Calculated properties

rutile GeO₂ in P4₂/mnm, Fe replacing Ge, net spin 3 μB at charge +1 and 2 μB at charge 0 by HISS -> mass-weighted displacement ΔQ between the charge states (+1/0) 1.05 amu^½ Å, largest displacement of an atom between the charge states (+1/0) 0.05 Å
fluorinated m-HfO₂(1̄11) slab with 18.3 F atoms per nm² of surface, Si atom (bonded to 3 H and N; Si-N 1.70 Å) of intact adsorbed trisilylamine, coverage 0.76 per nm² by r2SCAN on r2SCAN+rVV10 geometries (remark: the surface is metastable, as it has a lower form; a bond of the surface opens) -> Bader charge of Si (ground state) 2.76 e, Bader charge of Si (with the core hole, counting its charge) 2.13 e, adsorbate's gain of Bader electrons with the core hole (which overstates the charge transfer) 0.12
amorphous InGaZnO_x (In/Ga/Zn molar ratio 1/3/2), O atom (bonded to 1 In, 1 Ga and 1 Zn; to 1 In, 2 Ga and 1 Zn without the defect; 1.39 Å from the defect) at an O vacancy (charge +2; the missing O was bonded to 1 In, 2 Ga and 1 Zn; nearest metals In at 2.0 Å, Ga at 2.3 Å, Zn at 2.4 Å, Ga at 2.4 Å and In at 2.7 Å) by LAK on r2SCAN geometries (remark: such values missed their lab check; a learned potential made the glass; includes a lasting rearrangement of the glass) -> quadrupole coupling C_Q of ¹⁷O 4.24 MHz
Ga1 N1, complex formed by Al replacing Ga and a Ga vacancy defect, charge -3, C1 symmetry by PBEsol at r2SCAN's lattice -> bond length Al-N (the shortest at the defect) 1.803 Å
bare, unpassivated (0001) surface of the α polymorph of Al₂O₃, Cl atom (in Cl3Si; bonded to Si, and to Al of the surface; one of 2 alike) of the adsorbed product of the step SiCl3* → SiCl2* + Cl* (earlier: Si2Cl6 dissociates at its bond to SiCl3; SiCl3 = trichlorosilyl), coverage 0.73 per nm² by r2SCAN+rVV10 (remark: the product may have lower forms) -> bond length Cl-Si 2.40 Å, bond length Cl-Al (to the surface) 2.28 Å, height above the adsorbate-free surface's top heavy atom 2.6 Å
4H-SiC in P6₃mc, complex formed by C on the Si site and Ti replacing Si, 4H polytype, charge -1, spin 1/2, on the quasi-cubic site of Si and the quasi-cubic site of Si, about C1 symmetry, nucleus: Ti with 4 C at 2.05 to 2.10 Å, part of the defect and with the most spin by DD-PBE0 on HSE06 geometries (remark: not checked against measurements) -> quadrupole coupling eQVzz/h of ⁴⁷Ti 29.5 MHz
bare TiN(100) surface, C atom (in C2H6N; bonded to 3 H and N; one of 2 alike) of the adsorbed product of the step W(NtBu)2(NMe2)2 → W(NtBu)2(NMe2)* + NMe2*, coverage 0.86 per nm² by r2SCAN on r2SCAN+rVV10 geometries (remark: the product may have lower forms; the hole is probably overscreened in this small cell) -> Bader charge of C (with the core hole, counting its charge) -0.76 e, adsorbate's gain of Bader electrons with the core hole (which overstates the charge transfer) 0.62
N₂H₄ adsorbate on Mo(110) precovered with acetylacetonate (acac) at an areal density of 2.3 nm⁻², 1.75 nm² cell, acac: acetylacetonate by optB88-vdW//rev-vdW-DF2 (remark: the same calculation in rev-vdW-DF2 missed its lab check on clean surfaces; the layer has a lower arrangement that the search missed) -> adsorption energy (negative if bound) -1.81 eV